Computed values

compound  space group  system  theory  density of states within about 0.2 eV of the Fermi energy [states/eV per atom]
Ti4CN3  Cmmm, no. 65  -  LDA  0.353
CaAuZn2Sn  I4mm, no. 107  at the lattice parameters of CaAuZn2Ge  HSE12s  0.320
SrScAu2Ga2  P-3m1, no. 164  -  HISS  0.327
ZnSnAs2  R3m  -  r2SCAN+SOC  0.032